First-principles data

[r2SCAN meta-GGA] triclinic Nb6MgO16 (space group P1), temperature: 300: largest principal value of the r2SCAN BTE lattice thermal conductivity tensor at 300 K = 3.70 W/m·K, average lattice thermal conductivity κL at 300 K without isotope scattering (Boltzmann transport equation, r2SCAN) = 3.48 W/m·K, four-phonon scattering fraction for heat-carrying modes at 300 K from the Boltzmann transport equation with r2SCAN = 7.9 %, phonon mean-free-path at a normalised accumulated thermal conductivity of 0.5 at 300 K (Peierls–Boltzmann equation, r²SCAN) = 13.0 nm, r2SCAN-BTE κl ∥ a at 300 K = 3.65 W/m·K, lattice thermal cond. κ_latt ∥ b (T = 300 K, r2SCAN, Boltzmann eq.) = 3.58 W/m·K